Calculated properties

1. amorphous InGaZnO4 cooled from the melt at 3 K/ps, H atom (neighbours Zn at 1.70 Å (which has 4 O), In at 1.82 Å (4 O); nearest O at 2.44 and 2.82 Å) at an O vacancy holding one H (charge 0; as H on metal; the missing O was bonded to 2 In, 1 Ga and 1 Zn; nearest metals In at 1.6 Å, Ga at 2.3 Å, Zn at 2.3 Å, In at 2.4 Å and Ga at 3.4 Å): r2SCAN (remark: a learned potential made the glass; it may ionize in a larger cell; this form is never the stable one in HSE06) net s spin on the atom (in its PAW sphere) 0.026 electrons
2. amorphous oxide with a metal composition of In:Ga:Zn = 2:1:2, In atom (neighbours O at 2.08, 2.09, 2.12, 2.24 and 2.29 Å; nearest metal Zn at 3.15 Å; 4.44 Å from the defect) at an O vacancy (charge +1; the missing O was bonded to 3 In and 1 Ga; nearest metals Ga at 1.8 Å, In at 2.4 Å, In at 2.4 Å, In at 2.5 Å and Ga at 3.6 Å): r2SCAN (remark: a learned potential made the glass; this form is never the stable one in HSE06) net s spin on the atom (in its PAW sphere) 0.003 electrons, net p spin on the atom (in its PAW sphere) 0.000 electrons, net d spin on the atom (in its PAW sphere) 0.001 electrons
3. amorphous Ga-Zn oxide (Ga:Zn = 1:2), Zn atom (neighbours O at 1.95, 2.01, 2.06, 2.09 and 2.30 Å; nearest metal Zn at 2.81 Å; 7.2 Å from the defect) at an O vacancy holding one H (charge 0; as H on metal; the missing O was bonded to 4 Zn; nearest metals Zn at 1.7 Å, Zn at 2.0 Å, Zn at 2.3 Å, Zn at 2.7 Å and Zn at 3.2 Å): HSE06 on r2SCAN geometries (remark: a learned potential made the glass; it may ionize in a larger cell; this form is never the stable one in HSE06) net s spin on the atom (in its PAW sphere) 0.003 electrons, net p spin on the atom (in its PAW sphere) 0.002 electrons, net d spin on the atom (in its PAW sphere) 0.001 electrons
4. amorphous oxide with a metal composition of In:Ga:Zn = 4:1:1, O atom (neighbours In at 2.11 Å (which has 6 O), In at 2.23 Å (5 O), In at 2.26 Å (6 O), In at 2.48 Å (6 O); 2.39 Å from the defect) at interstitial H (charge 0; as H on metal; nearest metals In at 2.2 Å, In at 2.6 Å, Ga at 2.6 Å, In at 2.7 Å and In at 3.0 Å): LAK on r2SCAN geometries (remark: a learned potential made the glass; the structure isn't a minimum in HSE06; this form is never the stable one in HSE06) net s spin on the atom (in its PAW sphere) 0.004 electrons, net p spin on the atom (in its PAW sphere) 0.143 electrons